According to r2SCAN+rVV10//rev-vdW-DF2, *SiFI → *SiI + *F on the Si/Ti-terminated Ti₅Si₃(0001) facet (remark: the same calculation in rev-vdW-DF2 missed its lab check; run without spin, with rev-vdW-DF2's change with spin added; the program warned about an electronic state; the barrier may be too low, as DFT didn't follow the whole path) has an E_a from the adsorbed reactant of 0.37 eV. According to optB88-vdW//rev-vdW-DF2, the reaction Mo(PF3)3* → Mo(PF3)2* + PF3* on Mo/N-terminated β-Mo2N(001) (remark: the same calculation in rev-vdW-DF2 missed its lab check; an earlier saddle may be higher; further bonds break past the saddle) has an E_a from the adsorbed reactant of 0.36 eV. At the optB88-vdW//rev-vdW-DF2 level, the reaction Hf(cyclo[CCHCHCHCH])CpCl* → Hf(cyclo[CCHCHCHCH])(Cp)* + Cl* on Hf/N-terminated HfN(100) (remark: the same calculation in rev-vdW-DF2 missed its lab check) shows an E_a from the adsorbed reactant of 0.97 eV. According to r2SCAN+rVV10//rev-vdW-DF2, the reaction CHCCHCHC* → CCHCHC* + CH* on Al-terminated Ni2Al3(10-11) (remark: the same calculation in rev-vdW-DF2 missed its lab check) has an E_a from the adsorbed reactant of 1.24 eV. According to optB88-vdW//rev-vdW-DF2, the reaction Al(CH3)F2* → AlF2* + CH3* on Al-terminated NiAl(100) (remark: the same calculation in rev-vdW-DF2 missed its lab check) has an E_a from the adsorbed reactant of 0.61 eV and a transition-state energy referenced to the vapour-phase reactant of -1.98 eV. At the RPBE//rev-vdW-DF2 level, the reaction Cu(hfac)2* → Cu(CF3C(O)CC(CF3)O)(hfac)* + H* on Al-terminated θ-CuAl2(001) precovered with 10.9 H per nm² (1.83 nm² cell, hfac: hexafluoroacetylacetonate) (remark: the surface itself rearranges; the layer rearranges into a higher form than its reference, and a lower one may exist; it may split as it lands; the barrier may be too high, as the path starts above the reactants' lowest state; a lower path, on which other bonds change too, may exist; further bonds break past the saddle) shows an E_a from the adsorbed reactant of 3.39 eV. According to optB88-vdW//rev-vdW-DF2, the reaction TaH3(NH3)Cp2* → TaH2(NH3)Cp2* + H* on N-terminated ε-TaN(10-11) (remark: the same calculation in rev-vdW-DF2 missed its lab check; an adsorbate's ring lies on the surface, and has nearly left its metal; a lower path, on which other bonds change too, may exist) has an E_a from the adsorbed reactant of 0.44 eV. According to optB88-vdW//rev-vdW-DF2, the reaction H2* → 2 H* on Al/Rh-terminated RhAl(110) precovered with 15.8 Al per nm² (A = 1.01 nm²) (remark: the same calculation in rev-vdW-DF2 missed its lab check on clean surfaces' barriers; the surface itself rearranges) has an E_a from the adsorbed reactant of 0.89 eV, a reverse activation barrier from the separately adsorbed products of 1.27 eV and a transition-state energy referenced to the vapour-phase reactant of 0.82 eV. At the optB88-vdW//rev-vdW-DF2 level, the reaction Ir(cod)(Cp)* → Ir(cyclo[CCHCHCHCH])(cod)* + H* on Ir(211) precovered with 5.5 H per nm² (1.82 nm² cell, cod: 1,5-cyclooctadiene) (remark: the same calculation in rev-vdW-DF2 missed its lab check on clean surfaces' barriers; an adsorbate's ring lies on the surface, and has nearly left its metal; the barrier may be far too high, as the path may not begin at the reactant's lowest pose) shows an E_a from the adsorbed reactant of 0.66 eV. According to optB88-vdW//rev-vdW-DF2, the reaction Sc(acac)3* → Sc(CH3C(O)CHC(CH2)O)(acac)2* + H* on Sc/Si-terminated ScSi(010) (axes c < a < b) (acac: acetylacetonate) (remark: the same calculation in rev-vdW-DF2 missed its lab check) has an E_a from the adsorbed reactant of 0.76 eV and a transition-state energy referenced to the vapour-phase reactant of -5.08 eV. At the RPBE//rev-vdW-DF2 level, *AlHF → *AlF + *H on the Al/Ru-terminated RuAl(110) facet (remark: the top lies below the separated reactants or products) shows an E_a from the adsorbed reactant of 0.04 eV. According to r2SCAN+rVV10//rev-vdW-DF2, the reaction Mo(CH2CHCHCH2)2(CH2CHCHCH)* → Mo(CH2CHCHCH2)2* + CH2CHCHCH* on Mo(110) (remark: the same calculation in rev-vdW-DF2 missed its lab check) has an E_a from the adsorbed reactant of 2.09 eV. At the rev-vdW-DF2 level, *CF₄ → *CF₃ + *F over Co(0001) (remark: this method missed its lab check) shows an E_a from the adsorbed reactant of 1.52 eV and a transition-state energy referenced to the vapour-phase reactant of 1.37 eV. According to rev-vdW-DF2, H loss from cyclo[CH₂CH₂CH₂CH₂CH₂CH₂CHCH]* to the surface, giving cyclo[CH₂CH₂CH₂CHCH₂CH₂CHCH]* + H*, on Pt(111) (remark: this method missed its lab check) has an E_a from the adsorbed reactant of 0.95 eV and a transition-state energy referenced to the vapour-phase reactant of -0.85 eV. According to r2SCAN+rVV10//rev-vdW-DF2, ZrF₃* ⟶ ZrF₂* + F* on the Si-terminated ZrSi₂(021) surface (c < a < b) (remark: the same calculation in rev-vdW-DF2 missed its lab check) has an E_a from the adsorbed reactant of 1.03 eV. At the rev-vdW-DF2 level, the reaction CHCHCCHC* → CHCHCCH* + C* on Mo/Si-terminated tetragonal MoSi2(110) (remark: this method missed its lab check) shows an E_a from the adsorbed reactant of 1.35 eV. At the RPBE//rev-vdW-DF2 level, CH₃OH* → CH₃O* + H* on Cp-precovered Rh(111) (1.9 Cp/nm²) (A = 1.57 nm²) shows an E_a from the adsorbed reactant of 0.94 eV and a reverse activation barrier from the separately adsorbed products of 0.69 eV. At the r2SCAN+rVV10//rev-vdW-DF2 level, the surface reaction CH₃CH₂CH₃* → CH₃CHCH₃* + H* over η2-CuAl(001) (Al/Cu termination, b < c < a setting) (remark: the same calculation in rev-vdW-DF2 missed its lab check) shows an E_a from the adsorbed reactant of 1.37 eV and a transition-state energy referenced to the vapour-phase reactant of 1.04 eV. According to rev-vdW-DF2, Cl transfer to the surface (SiCl₄* → SiCl₃* + Cl*) on the Si-terminated NbSi₂(101̄2) slab with a preadsorbed F layer of 16.3 atoms nm⁻² (A = 1.53 nm²) (remark: this method missed its lab check on clean surfaces' barriers; the surface itself rearranges; the layer rearranges into a lower form than its reference; the layer has a lower arrangement that the search missed; the barrier may be too high, as the path starts above the reactants' lowest state; counts from the reactant's rearranged layer; the top may be too high, as its layer is in a higher form than the reactant's; may include a further rebuilding of the surface) has an E_a from the adsorbed reactant of 3.37 eV. According to optB88-vdW//rev-vdW-DF2, RuCl₄* → RuCl₃* + Cl* on Ru(0001) already carrying 5.9 × 10¹⁴ CH₃/cm² (A = 1.02 nm²) (remark: the same calculation in rev-vdW-DF2 missed its lab check on clean surfaces' barriers; the saddle has no imaginary mode on a rigid slab; the layer rearranges into a higher form than its reference, and a lower one may exist) has an E_a from the adsorbed reactant of 0.23 eV, a transition-state energy referenced to the vapour-phase reactant of -4.18 eV and a transition-state energy relative to that on the clean surface, both referenced to the gas phase of 1.59 eV. At the RPBE//rev-vdW-DF2 level, the cleavage of adsorbed Si₃H₈ to adsorbed SiH₃SiHSiH₃ plus adsorbed H on Ru/Si-terminated CsCl-type RuSi(110) precovered to 6.2 CO per nm² (A = 0.97 nm²) (remark: it may split as it lands; the barrier may be too high, as the path starts above the reactants' lowest state; the reactant is unbound in this method, so this means little) shows an E_a from the adsorbed reactant of 1.17 eV. At the RPBE//rev-vdW-DF2 level, the surface reaction Al(CH₃)₂Cl(ads) → Al(CH₃)₂(ads) + Cl(ads) on Al/Ir-terminated IrAl(110) initially covered with CH₃ at 7.8 per nm² (A = 1.02 nm²) (remark: the surface itself rearranges; the layer rearranges into a higher form than its reference, and a lower one may exist; the reactant is unbound in this method, so this means little) shows an E_a from the adsorbed reactant of 3.48 eV. According to RPBE//rev-vdW-DF2, the reaction SiHCl3* → SiHCl2* + Cl* on Si-terminated IrSi(011) (axes b < a < c) precovered with 7.6 Cl per nm² (A = 1.57 nm²) (remark: the layer rearranges into a higher form than its reference, and a lower one may exist; the reactant is unbound in this method, so this means little) has an E_a from the adsorbed reactant of 3.31 eV. According to optB88-vdW//rev-vdW-DF2, CH₃OH* → CH₃* + OH* on Co/Si-terminated CoSi₂(110) (remark: the same calculation in rev-vdW-DF2 missed its lab check) has an E_a from the adsorbed reactant of 1.13 eV and a transition-state energy referenced to the vapour-phase reactant of 0.42 eV. According to optB88-vdW//rev-vdW-DF2, the reaction Ni(CH2CHCH2)(Cp)* → Ni(Cp)* + CH2CHCH2* on Si-terminated NiSi2(111) precovered with 15.6 Si per nm² (A = 1.15 nm²) (remark: the same calculation in rev-vdW-DF2 missed its lab check on clean surfaces' barriers; the surface itself rearranges; the layer rearranges into a lower form than its reference; the barrier may be far too high, as the path may not begin at the reactant's lowest pose; the path may rise further; only an estimate, as no saddle converged) has an E_a from the adsorbed reactant of 0.80 eV. At the r2SCAN+rVV10//rev-vdW-DF2 level, the surface reaction Si₂Cl₆(ads) → SiCl₂SiCl₃(ads) + Cl(ads) on Co/Si-terminated CoSi(100) initially covered with CH₂CHCH₂ at 2.6 per nm² (A = 1.17 nm²) (remark: the same calculation in rev-vdW-DF2 missed its lab check on clean surfaces' barriers; it may split as it lands; the slab's lower magnetic state isn't used) shows an E_a from the adsorbed reactant of 0.33 eV. According to rev-vdW-DF2, the reaction Co(CO)₃(NO)* → Co(CO)₃* + NO* on Al/Co-terminated CoAl(110) precovered with 3.3 C₂H₅ per nm² (A = 0.91 nm²) (remark: this method missed its lab check on clean surfaces' barriers; the barrier may be too high, as the path starts above the reactants' lowest state; the program warned about an electronic state) has an E_a from the adsorbed reactant of 0.80 eV and a transition-state energy referenced to the vapour-phase reactant of -2.28 eV. At the optB88-vdW//rev-vdW-DF2 level, the reaction Ti(CH3CH(CH3)O)2* → Ti(CH3CH(CH2)O)(CH3CH(CH3)O)* + H* on Si/Ti-terminated C54-TiSi2(131) (axes a < b < c) (remark: the same calculation in rev-vdW-DF2 missed its lab check; the barrier may be too low, as DFT didn't follow the whole path) shows an E_a from the adsorbed reactant of 0.90 eV. According to optB88-vdW//rev-vdW-DF2, the reaction SiClF3* → SiF3* + Cl* on Si-terminated HfSi(210) (axes b < c < a) (remark: the same calculation in rev-vdW-DF2 missed its lab check) has an E_a from the adsorbed reactant of 0.20 eV and a transition-state energy referenced to the vapour-phase reactant of -0.34 eV.